{"compound": "V2MoIr", "space_group": "Fm-3m", "system": "Ni substituting for Ir, 1 in 8", "method": "HSE", "remark": "doubtful", "ΔE_sub [eV]": -0.40}
{"compound": "Zr3Te2", "space_group": "I4/mmm", "system": "Se substituting for Te, 1 in 10", "method": "rVV10", "ΔE_sub [eV]": -0.76}